Simulation summary

At the MACE-MPA-0 (machine-learned potential) level, Ge4 S2 Se3 Sn1 (space group R3m, #160) shows a bulk modulus of 33 GPa.
At the r2SCAN level, a Mg-on-Ca substitution in intermetallic Ca2PtAl3 (space group R-3m, #166) (12.5% Mg-doped) shows a lattice constant a of 5.495 Å, a lattice constant c of 13.32 Å, a mean distance from the doped site to its 16 nearest neighbours of 3.223 Å and a change in volume per atom of -1.732 %.
According to rSCAN, the strontium chromium niobium oxide Sr2CrNbO6 (space group Fm-3m, #225) (remark: not the ground state) has a volume of 12.2 Å³ per atom.
At the r2SCAN level, Ag1 Cu3 Hf4 In4 Mg4 (space group P-43m, #215) (remark: doubtful) shows a density of states within about 0.4 eV of the Fermi level of 0.394 states/eV per atom.
According to BEEF-vdW, a Ni-on-Hf substitution in cotunnite hafnia (substituted fraction x = 1/8) has a calculated widest gap near the Fermi level of 2.596 eV and a calculated gap between filled and empty levels of 1.059 eV. When undoped HfO2 (phase not stated) is measured, the band gap is 6.0 eV.
At the HISS level, intermetallic PtNi6Zn2 (space group C2/m, #12) shows a net magnetic moment of 0.54 μB per atom.
According to HSE06, a (001) film of In6GaBi2 (about 8 Å thick (on the ordered crystal's own axes), with Hg for the outermost In) (remark: doubtful) has a density of states within about 0.2 eV of the Fermi level of 0.437 states/eV per atom.
At the PBEsol level, a Ti-on-Co substitution in full-Heusler Co2FeAl (substituted fraction x = 1/16) (remark: doubtful) shows a lattice constant a of 5.653 Å, a mean distance from the doped site to its 8 nearest neighbours of 2.508 Å and a change in volume per atom of 1.419 %.
According to OFR2, intermetallic Pt10LiPdAg4 (space group Cmmm, #65) (remark: doubtful) has a density of states within about 0.4 eV of the Fermi level of 0.848 states/eV per atom.
According to HISS, a neutral Y vacancy (12-fold site) in Y6Ga2Al (space group P-62m) (27-atom cell) has a density of states within about 0.4 eV of the Fermi level of 0.894 states/eV per atom.
At the SOGGA level, the calcium yttrium silver sulfide CaYAgS3 (space group C2/m, #12) shows a calculated widest gap near the Fermi level of 0.441 eV and a calculated gap between filled and empty levels of 0.441 eV.
According to r2SCAN+SOC, intermetallic Ag8Sn (space group I4/mmm, #139) has a volume of 17.9 Å³ per atom.
At the r2SCAN level, Rh substituting for In (site 2 of 2) in ε-InSe (space group P-6m2) (1 in 16) (remark: doubtful: it includes the strain energy of another functional's geometry) shows a substitution energy of 2.29 eV.
According to optPBE-vdW, a Fe-on-vanadium substitution (site 2 of 2) in Au1 C2 S1 V4 (space group P-6m2, #187) (substituted fraction x = 1/16) has a density of states within about 0.4 eV of the Fermi level of 0.738 states/eV per atom.
At the r2SCAN level, the yttrium copper aluminum silicide Y3CuAl3Si2 (space group P-62m, #189) shows a lattice constant a of 6.907 Å, a lattice constant c of 4.172 Å, a density of 4.503 g/cm³, a mean distance to the nearest neighbour of 2.712 Å and a shortest distance between two atoms of 2.645 Å.
At the MS0 level, a neutral missing Se atom (site 3 of 3) in Pt2 Se3 Te1 (space group Pm, #6) (supercell of 24 atoms) shows a density of states within about 0.4 eV of the Fermi level of 0.323 states/eV per atom.